Formula	Symmetry	System	Functional	Strain energy [meV per atom]	Mean in-plane stress (negative in compression) [GPa]
Co2Cu3	R-3m	under biaxial strain of +1% in the (0001) plane, other dimensions fixed	PET-OMat-S (machine-learned potential)	2.705	3.764